Computed values

compound, system, functional, "share of the mode's kinetic energy (on an N 1.71 Å from the defect's Be, the highest in share of 3 such)", "share of the mode's kinetic energy (on an N 1.71 Å from the defect's Be, the 2nd highest in share of 3 such)", "share of the mode's kinetic energy (on an N 1.71 Å from the defect's Be, the 3rd highest in share of 3 such)"
GaN (gallium nitride), "As–Be complex (As_N–Be_i), charge +2, Cs symmetry, local vibrational mode: the 3rd highest of 7, mostly of atoms other than the defect's Be, in a phonon gap", r²SCAN, 0.37, 0.35, 0.15